formula  case  functional  remark  result
substitutional Ru on the Al site at the Σ3 (111)[11̄0] symmetric tilt grain boundary of CsCl-type RhAl  most stable solute configuration, Γ = 1/0.61 atoms/nm²  r2SCAN meta-GGA  -  d_min(Ru-Al) at the Ru solute 2.32 Å; d_min(Ru-Rh) at the Ru solute 2.61 Å; m_Hirshfeld of the Ru solute 1.85 μB; Voronoi atomic volume of segregated Ru 14.5 Å3
substitutional Ru on the Al site at the Σ3 (112)[11̄0] symmetric tilt grain boundary of CsCl-type IrAl  most stable solute configuration, Γ = 1/0.88 atoms/nm²  r2SCAN meta-GGA  -  d_min(Ru-Al) at the Ru solute 2.34 Å; d_min(Ru-Ir) at the Ru solute 2.60 Å; q_Bader of the Ru solute -0.62 e; m_Hirshfeld of the Ru solute 0.46 μB; Voronoi atomic volume of segregated Ru 14.5 Å3
Ru substitution for Cu at the (101)[010] symmetric tilt GB in CuAl₂ (θ phase)  most stable solute configuration, Γ = 1/0.92 atoms/nm²  r2SCAN meta-GGA  a lower structure of the clean boundary exists  d_min(Ru-Al) at the Ru solute 2.41 Å; d_min(Ru-Cu) at the Ru solute 2.50 Å; q_Bader of the Ru solute -4.29 e; Voronoi atomic volume of segregated Ru 12.2 Å3